Compound; Space group; Theory; Reflectivity for light of wavelength 450 nm [%]; Reflectivity for light of wavelength 550 nm [%]; Reflectivity for light of wavelength 633 nm [%]; Reflectivity for light of wavelength 650 nm [%]
Ti4VSi3; I4/mcm; r²SCAN; 50; 49; 47; 46
Y2AlSi2; Immm; r²SCAN; 48; 51; 51; 52
lanthanum rhodium silver germanide La2Rh3AgGe4; P-4m2, no. 115; r²SCAN; 42; 44; 52; 53
Nb-Pd-Au compound NbPd2Au; Pm, no. 6; r²SCAN; 54; 56; 58; 58
Pd-Au-Zn-Al compound PdAuZnAl; F-43m, no. 216; r²SCAN; 41; 49; 92; 93
Cu-Ag-Zn compound CuAg4Zn5; P4/mmm, no. 123; r²SCAN; 58; 64; 78; 83
MgZn13; Fm-3c; r²SCAN; 78; 80; 77; 76
Rh5Ge2As; Pbam; r²SCAN; 49; 52; 53; 53